ZnSnN2 [P3m1] / DFT-HSE06 / calculated smallest direct gap: 2.05 eV / calculated band-gap energy (incl. SOC): 1.77 eV / mass density: 7.27 g/cm3 / formation energy with respect to competing phases: 172 meV per atom
tetragonal strontium tungsten oxide / DFT-HSE06 / calculated smallest direct gap: 6.05 eV / calculated band-gap energy (incl. SOC): 6.01 eV